DFT results

1. Al2CuTi [R3m, no. 160]: PET-OMat-S (machine-learned potential) ΔE_f -0.09 eV/atom